Simulation summary

Calculations on the Ni dopant at a twin boundary on the (21-31) plane of hcp ruthenium (solute coverage of 1.07 nm⁻²) with RPBE (remark: the same calculation in r2SCAN missed its lab check) yield a segregation energy at the most favorable segregation site, referenced to the lowest-energy bulk Ru site (negative means segregation is favorable) of -0.52 eV.